Simulation summary

sodium iron arsenide (space group P4/nmm, no. 129) by r²SCAN linear response, Monte Carlo => Néel point calculated by the linear-response method 169 K; vs observed: Néel temperature = 41 K